BeZn₃Se₄ (beryllium zinc selenide) [I4̄2m, no. 121]
functional: DD-r2SCANH
calculated minimum direct energy gap: 3.401 eV

intermetallic Ba₂IrAu [R3m, no. 160]
functional: revTPSS
average vF: 2.221 10⁵ m/s

WMo₃S₂Se₆ [P3m1, no. 156]
functional: HLE17
onset of the high-absorption region (α ≥ 10/μm): 1.609 eV
R(589 nm): 46.55 %
real refractive index (589 nm): 4.885
k at 589 nm: 1.388
real refractive index (193 nm): 1.296
k at 193 nm: 2.029

CuScTe₂ (copper scandium telluride) [I4̄2d, no. 122]
functional: SevenNet-l3i5 (machine-learned potential)
lowest optical-branch frequency at the BZ center (negative for an imaginary mode): 39.32 1/cm

Fe4Cd3Ge [P4/mmm], on the lattice of Fe4Al3Ge
functional: PBEsol
net magnetization: 0.61 μB per atom

intermetallic Sr₂PtPdPb₄ [Amm2, no. 38]
functional: MS1
calculated Eg: 0.00 eV

Mn₅S₆ (manganese sulfide) [P3̄1c, no. 163]
functional: OFR2
remark: not the ground state; doubtful
volume per atom: 14.5 Å^3/atom

AlPS2Se2 [P1]
functional: r2SCAN
electron band mass: 0.77 m_0

KCrS₂O₈ [P3̄, no. 147]
functional: PBEsol
Hill shear modulus: 25.58 GPa
E_Hill: 59.08 GPa
elastic modulus C11: 89.64 GPa
elastic modulus C12: 5.74 GPa
elastic modulus C13: 15.64 GPa
elastic modulus C33: 30.08 GPa

intermetallic YMgAl₄ [F4̄3m, no. 216], lattice parameters set to CaMgAl₄ values
functional: OFR2
calculated Eg: 0.00 eV

In₂Al₂Ga₂Te₅Se [Cm, no. 8], ε_[010] = +4.5%, uniaxial
functional: HSE06+D3
volume per atom: 32.5 Å^3/atom

Cs₂Rb₂KCuSb₂ [R3̄m, no. 166], -2% isotropic strain within the (101̄0) plane
functional: r2SCAN
orientationally averaged effective hole mass (harmonic average): 1.518 m_0
strain-induced change in total energy: 3.142 meV atom⁻¹
mean in-plane stress σ∥ (positive = tensile): -0.577 GPa

Ti2Nb3CrN6 [P3m1], on the lattice of Hf2Nb3CrN6
functional: PBEsol
mean NN distance: 2.158 Å
Ti-site bond length averaged over the 6 nearest neighbours: 2.164 Å

intermetallic Fe₃Pd₃Mn₂ [Pmmm, no. 47], -0.8% isotropic strain within the (001) plane
functional: r2SCAN
remark: not the ground state
longest center-to-vertex distance in the Fe coordination polyhedron: 2.858 Å
out-of-plane strain ε⊥ for the (001) orientation: 0.942 %

BiSb₃SeTe₅, isolated sheet, +4% in-plane uniaxial strain perpendicular to the shortest lattice vector
functional: rSCAN
electron band mass: 0.12 m_0

Fe3Pt4In [Pmmm]
functional: rMGGAC
remark: doubtful
net magnetization: 0.38 μB per atom

Ca4FeNi2C5 [C2/m]
functional: MACE-MPA-0 (machine-learned potential)
remark: not the ground state
volume per atom: 15.8 Å^3/atom

intermetallic VPd₂ [Immm, no. 71]
functional: r2SCAN
calculated Eg: 0.00 eV

Y2AsSb [R-3m]
functional: SevenNet-l3i5 (machine-learned potential)
lowest optical-branch frequency at the BZ center (negative for an imaginary mode): 103.9 1/cm

intermetallic Ti₂MnIn [P4/mmm, no. 123], pressure: 2 GPa
functional: r2SCAN
D(E) averaged from about 0.2 eV below to about 0.2 eV above EF: 0.402 states/eV per atom
average vF: 2.601 10⁵ m/s

PuNTe [P4/nmm, no. 129], +2% isotropic strain within the (001) plane
functional: r2SCAN
D(E) averaged from about 0.2 eV below to about 0.2 eV above EF: 0.569 states/eV per atom
spin polarization near the Fermi level: 34.96 %
largest local magnetic moment (spin contribution): 4.052 μ_B

LiCuIn2Se2S2 [C2]
functional: r2SCAN+rVV10
remark: doubtful: it includes the strain energy of another functional's geometry
E_f: -0.85 eV per atom

intermetallic VPd₃ [P6₃/mmc, no. 194]
functional: HSE06
remark: doubtful: it includes the strain energy of another functional's geometry
E_f: -0.40 eV per atom

Au₂InO₄ (gold indium oxide) [I4₁/a, no. 88]
functional: PBEsol
D(E) averaged from about 0.4 eV below to about 0.4 eV above EF: 0.463 states/eV per atom